1. diamond cubic Si in Fd-3m, substitutional Ga atom paired with Fe at an interstitial site, charge 0, spin 3/2, about C3v symmetry, nucleus: Ga with 4 Si at 2.33 to 2.44 Å and 1 Fe at 2.49 Å, part of the defect, 2.49 Å from the atom with the most spin: r2SCAN on HSE06 geometries (remark: the isotropic part lacks core polarization; in a test radical the isotropic part was over 25% off the all-electron value) isotropic ⁶⁹Ga hyperfine coupling a -11.6 MHz, axial ⁶⁹Ga hyperfine coupling b (A∥ = a + 2b) -4.35 MHz
2. the reaction N2H4* → 2 NH2* on Hf/N-terminated HfN(100): harmonic transition-state theory on r2SCAN+rVV10//rev-vdW-DF2 (remark: the same calculation in rev-vdW-DF2 missed its lab check on barriers; the program warned about an electronic state) log10 of the forward rate constant in s⁻¹ (200 °C) 11.2, log10 of the forward rate constant in s⁻¹ (300 °C) 11.6, log10 of the forward rate constant in s⁻¹ (400 °C) 11.9, log10 of the backward rate constant in s⁻¹ (300 °C, per site at unit coverages) -16.8, log10 of the reaction probability per collision from the gas (300 °C) 0.0
3. SiH3SiHSiH3* dissociation to SiH3SiH* and SiH3* on the silicon-terminated hexagonal MoSi2(10-11) surface: optB88-vdW//rev-vdW-DF2 (remark: not checked against measurements; the surface itself rearranges) reaction energy (each species adsorbed separately) -0.62 eV
4. aqueous cleavage of the Si-O bond of Si(OSiH3)2F-OSiH3 (a cluster model of SiO2) by water (helped by NH4⁺), 3 further explicit waters, etchant at 1 mol/L, associative path: ωB97M-V/SMD//B3LYP-D4 (remark: this method missed its lab check; in ωB97M-V/SMD it lies below a neighboring minimum, so is no barrier from that side) Gibbs energy of the second transition state relative to the separated reactants (H transfer, 25 °C) 57.0 kJ/mol, Gibbs energy of the third transition state relative to the separated reactants (H transfer, 25 °C) 65.7 kJ/mol, Gibbs energy of the fourth transition state relative to the separated reactants (Si-O breaks, 25 °C) 62.9 kJ/mol
5. amorphous In-Ga-Zn oxide (In:Ga:Zn = 1:1:2), O atom (bonded to 2 In, 1 Ga and 1 Zn at 1.85 to 2.38 Å), defect-free, quenched sample 5: HSE06 on r2SCAN geometries (remark: such values missed their lab check; a learned potential made the glass) quadrupole coupling C_Q of ¹⁷O 3.58 MHz
6. SiBr3CH3* → SiBr2CH3* + Br* on Si-terminated TiSi(210) (b < c < a): rev-vdW-DF2 (remark: this method missed its lab check) activation barrier from the adsorbed reactant 0.18 eV, energy of the transition state relative to the gas-phase reactant -0.60 eV
7. free-standing (101) slab of polar orthorhombic (Pca21) HfO2 with 8 cation layers, polar axis c, in-plane lattice relaxed, with areas as cut, with 1 × (OH⁻ added on the positive face and H⁺ added on the negative face) per 36 Å² cell: r2SCAN+rVV10 (remark: not checked against measurements) mean bond length in cation layer 7 (counted from the polarization's positive face) 2.113 Å, mean bond length in cation layer 8 (counted from the polarization's positive face) 2.062 Å
8. elementary step cyclo[C(C(CH2)(CH3))CH(O)CHC(CH2)CHCH]* + O* -> cyclo[C(C(CH2)2)CH(O)CHC(CH2)CHCH]* + OH* on the Ru(0001) surface: r2SCAN+rVV10//rev-vdW-DF2 (remark: not checked against measurements) reaction energy (each species adsorbed separately) 0.10 eV
9. amorphous Si3N4 with NH2 and NH surface densities of 4.3 and 4.3 nm⁻², respectively, N atom (bonded to 2 C and Hf, and to Si of the surface) of intact adsorbed Hf(NMe2)4, coverage 0.86 per nm²: HSE06 ΔSCF on r2SCAN+rVV10 geometries (remark: its lab check passed, but had no case like this; one small patch, and a learned potential made the glass; the surface is metastable, as it has a lower form; a bond of the surface opens) core-level N 1s binding energy (from the vacuum level of the adsorbate-free surface, calibrated to one measured line) 403.67 eV, core-level N 1s binding-energy shift (relative to the substrate's own line) 2.60 eV
10. ZrHfO4 in Pc, H at an interstitial site paired with a native O interstitial, polar orthorhombic phase, Hf and Zr in alternate (001) planes, charge 0, spin 1/2, about C1 symmetry, nucleus: O with 1 H at 0.99 Å, 1 Hf at 2.14 Å and 2 Zr at 2.22 to 2.39 Å, part of the defect, 2.3 Å from the atom with the most spin: HSE06 hybrid DFT (remark: this charge is never the stable one) net p spin on the atom (in its PAW sphere) 0.013 electrons
11. cubic In2O3, In-site Ga paired with an In vacancy, charge 0, spin 1/2, on the In site with 6 O at a mean 2.19 Å and the In site with 6 O at a mean 2.19 Å, about C1 symmetry, nucleus: Ga with 5 O at 1.88 to 2.12 Å, part of the defect, 3.3 Å from the atom with the most spin: PBEsol on HSE06 geometries quadrupole coupling eQVzz/h of ⁶⁹Ga -13.4 MHz, net spin on the atom (in its Voronoi cell) 0.000 electrons
12. wurtzite GaN with Gd on 8.33% of the cation sites, (0001) film at -3% biaxial strain, one quasi-random Ga44Gd4N48 cell, uniform polarization reversal through the layered hexagonal structure: r2SCAN+rVV10 (remark: not checked against measurements) switching barrier 599.7 meV per formula unit, energy of the reversed state relative to the start, with the dopants left in place 0.3 meV per formula unit
13. the gas-phase dissociation Ag(allyl) → Ag + allyl: CCSD(T)//ωB97X-D3(BJ) (remark: not checked against measurements) bond dissociation energy at 0 K 1.33 eV
14. polar orthorhombic (Pca21) HfO2 with Y on 6.25% of the cation sites and compensating vacancies on 1.56% of the O sites, (111) film at -3% biaxial strain, one quasi-random Hf30Y2O63 cell: HSE06 on r2SCAN+rVV10 geometries (remark: not checked against measurements) calculated band gap (counting any defect levels) 4.85 eV
15. reaction Rh(acac)3* → Rh(CH3C(O)CHC(CH2)O)(acac)2* + H* on Rh(111) precovered with 23.5 B per nm², 1.57 nm² cell, acac: acetylacetonate: harmonic transition-state theory on optB88-vdW//rev-vdW-DF2 (remark: the same calculation in rev-vdW-DF2 missed its lab check on clean surfaces' barriers; the layer has a lower arrangement that the search missed; the surface itself rearranges; the search may have missed a lower arrangement of the layer) log10 of the reaction probability per collision from the gas (300 °C) -0.2
16. monoclinic (P21/c) HfO2 where Gd and Ti occupy 12.5% and 6.25% of the cation sites and compensating vacancies occupy 3.12% of the O sites, stress-free, one quasi-random Hf26Gd4Ti2O62 cell: r2SCAN+rVV10 (remark: not checked against measurements; the polar phase is strongly distorted) energy relative to the polar Pca21 phase -14.8 meV per formula unit
17. the gas-phase ligand exchange GeH4 + SiH2Cl2 → GeH3Cl + SiH3Cl: transition-state theory with Eckart tunneling on CCSD(T)//ωB97X-D3(BJ) (remark: not checked against measurements; its basis overbinds saddles with such heavy atoms, so the barrier is probably too low) log10 of the rate constant in cm³ molecule⁻¹ s⁻¹ (100 °C, high-pressure limit) -40.5, log10 of the rate constant in cm³ molecule⁻¹ s⁻¹ (200 °C, high-pressure limit) -34.6, log10 of the rate constant in cm³ molecule⁻¹ s⁻¹ (300 °C, high-pressure limit) -30.7, log10 of the rate constant in cm³ molecule⁻¹ s⁻¹ (400 °C, high-pressure limit) -27.9
18. reaction Al(C2H5)2(dmap)* → Al(C2H5)2* + dmap* on Al/Ni-terminated NiAl(110), dmap: 1-dimethylamino-2-propoxide: RPBE//rev-vdW-DF2 energy of the transition state relative to the gas-phase reactant 0.81 eV
19. gaseous bromine (Br2), Br atom (bonded to Br; one of 2 alike), isolated molecule: RPBE ΔSCF on r2SCAN+rVV10 geometries core-level Br 3d5/2 binding energy (from the vacuum level, calibrated to one measured line) 77.39 eV, core-level Br 3d5/2 binding-energy shift (relative to Br bonded to H in gaseous HBr) 0.03 eV
20. C in Fd-3m, substitutional B atom paired with a substitutional O atom, charge +1, atom: O with 3 C at 1.63 Å and 1 B at 1.69 Å, part of the defect: r2SCAN ΔSCF (remark: such values missed their lab check; less sure, as charge may have moved towards the hole) core-level O 1s binding-energy shift (relative to interstitial O at charge 0) 3.77 eV, final-state (screening) part of the O 1s shift (relative to interstitial O at charge 0) -1.96 eV
21. surface reaction CH3CHCH2(ads) + O(ads) → CH2CHCH2(ads) + OH(ads) on Cu(111): rev-vdW-DF2 (remark: this method missed its lab check; a lower minimum lies just before the saddle) activation barrier from the separately adsorbed reactants 0.42 eV
22. amorphous form of Ga2O3, O atom (bonded to 3 Ga; 2.77 Å from the defect) at an O vacancy (charge 0; the missing O was bonded to 3 Ga; nearest metals Ga at 1.4 Å, Ga at 1.6 Å, Ga at 2.1 Å, Ga at 3.0 Å and Ga at 3.4 Å): r2SCAN meta-GGA (remark: not checked against measurements; a learned potential made the glass; with the core hole its sign may differ) initial-state O 1s binding-energy shift (relative to its element's mean in the defect-free film) 0.28 eV, initial-state O 1s binding-energy shift (relative to the same atom without the defect) 0.38 eV
23. wurtzite GaN in P63mc, Cr at an interstitial site: HSE06 hybrid DFT distance from the Cr atom to its nearest neighbour, N (charge +3) 2.00 Å, distance from the Cr atom to its nearest neighbour, N (charge +2) 2.02 Å, distance from the Cr atom to its nearest neighbour, N (charge +1) 2.03 Å, distance from the Cr atom to its nearest neighbour, N (charge 0) 1.96 Å
24. wurtzite ZnO in P63mc, Zn-site In paired with a Zn vacancy, charge +1, spin 1, about Cs symmetry, nucleus: O with 3 Zn at 1.91 to 1.94 Å, 3.56 Å from the atom with the most spin: r2SCAN on HSE06 geometries (remark: in a test radical the isotropic part was over 25% off the all-electron value) isotropic ¹⁷O hyperfine coupling a -5.80 MHz, axial ¹⁷O hyperfine coupling b (A∥ = a + 2b) -5.89 MHz